Computed values

PET-OMAD-S (machine-learned potential) run on tetragonal Na2BaSrP2 (P-4m2) finished: shear modulus (Hill average) = 9.68 GPa, Young's modulus (Hill average) = 26.30 GPa, elastic constant C11 = 43.25 GPa, elastic constant C12 = 28.86 GPa, elastic constant C13 = 19.48 GPa, elastic constant C33 = 57.14 GPa
DFT (PBEsol) run on trigonal Ga4In2PSb5 (P3m1) finished: shear modulus (Hill average) = 25.72 GPa, Young's modulus (Hill average) = 65.75 GPa, elastic constant C11 = 84.88 GPa, elastic constant C12 = 32.54 GPa, elastic constant C13 = 27.35 GPa, elastic constant C33 = 100.8 GPa
PET-OMAD-S (machine-learned potential) run on monoclinic TaNb2Os3Rh6 (C2/m) finished: shear modulus (Hill average) = 159.1 GPa, Young's modulus (Hill average) = 400.3 GPa, highest zone-centre vibration of the computed cell = 224.6 cm⁻¹, energy of mixing from TaOsRh2 and NbOsRh2 in the P4/mmm structure = 0.215 meV/atom, Poisson's ratio (Hill average) = 0.258, longitudinal speed of sound in a polycrystal = 5.701 km/s
MACE-MPA-0 (machine-learned potential) run on ScNbRuFe (F-43m) finished: shear modulus (Hill average) = 80.25 GPa, Young's modulus (Hill average) = 210.4 GPa, elastic constant C11 = 321.4 GPa, elastic constant C12 = 117.7 GPa, elastic constant C44 = 68.37 GPa, Poisson's ratio (Hill average) = 0.311
EAM (force field) run on tetragonal Ni3Pd (I4/mmm) finished: shear modulus (Hill average) = 59.71 GPa, Young's modulus (Hill average) = 159.0 GPa, elastic constant C11 = 199.0 GPa, elastic constant C12 = 138.4 GPa, elastic constant C13 = 133.9 GPa, elastic constant C33 = 205.0 GPa
EAM (force field) run on tetragonal W4Cu (I4/m) finished: shear modulus (Hill average) = 123.3 GPa, Young's modulus (Hill average) = 313.7 GPa, elastic constant C11 = 384.4 GPa, elastic constant C12 = 141.6 GPa, elastic constant C13 = 152.1 GPa, elastic constant C33 = 403.0 GPa
PET-OMAD-S (machine-learned potential) run on Na2CdGeTe2Se2 (C2) finished: shear modulus (Hill average) = 11.80 GPa, Young's modulus (Hill average) = 30.82 GPa, Poisson's ratio (Hill average) = 0.306, longitudinal speed of sound in a polycrystal = 2.957 km/s, transverse speed of sound in a polycrystal = 1.564 km/s, elastic Debye temperature = 172.0 K
DFT (PBEsol) run on rhombohedral CsNaLiSb (R3m) finished: shear modulus (Hill average) = 6.35 GPa, Young's modulus (Hill average) = 16.37 GPa, elastic constant C11 = 36.11 GPa, elastic constant C12 = 6.98 GPa, elastic constant C13 = 3.38 GPa
SevenNet-0 (machine-learned potential) run on Ca2ScTaO6 (R-3) finished: shear modulus (Hill average) = 51.20 GPa, Young's modulus (Hill average) = 137.6 GPa, elastic constant C11 = 279.2 GPa, elastic constant C12 = 122.3 GPa, elastic constant C13 = 83.23 GPa, elastic constant C33 = 209.1 GPa
DFT (PBEsol) run on tetragonal CsAgS (P4/nmm) finished: shear modulus (Hill average) = 13.34 GPa, Young's modulus (Hill average) = 33.76 GPa, elastic constant C11 = 51.85 GPa, elastic constant C12 = 11.20 GPa, elastic constant C13 = 17.39 GPa
DFT (PBEsol) run on rhombohedral MgCdHg3S5 (R3m) finished: shear modulus (Hill average) = 16.42 GPa, Young's modulus (Hill average) = 45.13 GPa, elastic constant C11 = 88.84 GPa, elastic constant C12 = 49.69 GPa, elastic constant C13 = 42.49 GPa
DFT (r2SCAN) run on orthorhombic SrMg2O3 (Immm) finished: shear modulus (Hill average) = 77.43 GPa, Young's modulus (Hill average) = 192.6 GPa, Poisson's ratio (Hill average) = 0.243, longitudinal speed of sound in a polycrystal = 7.390 km/s, transverse speed of sound in a polycrystal = 4.303 km/s
DFT (PBEsol) run on HfW2Si6 (C222) finished: shear modulus (Hill average) = 145.3 GPa, Young's modulus (Hill average) = 350.6 GPa, Poisson's ratio (Hill average) = 0.206, longitudinal speed of sound in a polycrystal = 6.466 km/s, transverse speed of sound in a polycrystal = 3.932 km/s, elastic Debye temperature = 536.2 K
PET-MAD-S 1.6 (machine-learned potential) run on SrZrF6 (Fm-3m) finished: shear modulus (Hill average) = 16.01 GPa, Young's modulus (Hill average) = 43.57 GPa, elastic constant C11 = 137.3 GPa, elastic constant C12 = 9.63 GPa, elastic constant C44 = 2.92 GPa, Poisson's ratio (Hill average) = 0.361
DFT (PBEsol) run on triclinic Ta5NbAs2P4 (P1) finished: shear modulus (Hill average) = 117.0 GPa, Young's modulus (Hill average) = 295.3 GPa, highest zone-centre vibration of the computed cell = 411.1 cm⁻¹, energy of mixing from Nb3AsP2 and Ta3AsP2 in the Fdd2 structure = -0.825 meV/atom, Poisson's ratio (Hill average) = 0.262, longitudinal speed of sound in a polycrystal = 5.739 km/s
DFT (PBEsol) run on orthorhombic Fr2Mn2Br5Cl (Amm2) (remark: not the ground state) finished: shear modulus (Hill average) = 6.30 GPa, Young's modulus (Hill average) = 16.56 GPa, highest zone-centre vibration of the computed cell = 243.0 cm⁻¹, largest spin moment on one atom = 4.397 μB, energy of mixing from FrMnCl3 and FrMnBr3 in the P63/mmc structure = 1.497 meV/atom, Poisson's ratio (Hill average) = 0.314
r2SCAN+rVV10 run on Ti2Zr3S4Se6 (P3m1) finished: shear modulus (Hill average) = 25.10 GPa, Young's modulus (Hill average) = 61.31 GPa, elastic constant C11 = 126.5 GPa, elastic constant C12 = 27.52 GPa, elastic constant C13 = 10.15 GPa, elastic constant C33 = 39.00 GPa
DFT (PBEsol) run on rhombohedral CdHg6Te7 (R3m) finished: shear modulus (Hill average) = 14.02 GPa, Young's modulus (Hill average) = 37.83 GPa, elastic constant C11 = 65.25 GPa, elastic constant C12 = 32.75 GPa, elastic constant C13 = 28.05 GPa, elastic constant C33 = 69.03 GPa
PET-OMat-S (machine-learned potential) run on tetragonal ZrNbGa2Sb2 (P4mm) finished: shear modulus (Hill average) = 45.94 GPa, Young's modulus (Hill average) = 118.5 GPa, elastic constant C11 = 126.7 GPa, elastic constant C12 = 81.07 GPa, elastic constant C13 = 76.82 GPa, elastic constant C33 = 124.8 GPa
SevenNet-l3i5 (machine-learned potential) run on trigonal Mo2Al (P-3m1) finished: shear modulus (Hill average) = 30.23 GPa, Young's modulus (Hill average) = 86.50 GPa, elastic constant C11 = 287.6 GPa, elastic constant C12 = 179.2 GPa, elastic constant C13 = 170.2 GPa, elastic constant C33 = 262.5 GPa
PET-OMAD-S (machine-learned potential) run on trigonal Ca3Mg2Cu2As4 (P-3m1) finished: shear modulus (Hill average) = 40.46 GPa, Young's modulus (Hill average) = 98.67 GPa, elastic constant C11 = 132.3 GPa, elastic constant C12 = 42.11 GPa, elastic constant C13 = 29.02 GPa, elastic constant C33 = 81.25 GPa
DFT (PBEsol) run on cubic SrCaAuBi (F-43m) finished: shear modulus (Hill average) = 21.74 GPa, Young's modulus (Hill average) = 56.00 GPa, elastic constant C11 = 87.44 GPa, elastic constant C12 = 22.42 GPa, elastic constant C44 = 16.51 GPa
DFT (PBEsol) run on tetragonal NaCuC2 (P4/mmm) finished: shear modulus (Hill average) = 23.01 GPa, Young's modulus (Hill average) = 59.23 GPa, elastic constant C11 = 42.09 GPa, elastic constant C12 = 14.38 GPa, elastic constant C13 = 3.13 GPa
SevenNet-l3i5 (machine-learned potential) run on YMoSi (P4/nmm) finished: shear modulus (Hill average) = 37.72 GPa, Young's modulus (Hill average) = 98.51 GPa, elastic constant C11 = 133.8 GPa, elastic constant C12 = 102.4 GPa, elastic constant C13 = 59.33 GPa, elastic constant C33 = 91.05 GPa